formula  method  barrier height from the adsorbed reactant to the transition state [eV]
reaction SiF* → F* + Si* on Mo/Si-terminated tetragonal MoSi2(110)  RPBE//rev-vdW-DF2  0.87